Computed values

Crystal  Symmetry  Theory  Volume [Å³/atom]
ScPt₂Hg  P4/mmm  PET-MAD-S 1.6 (machine-learned potential)  17.4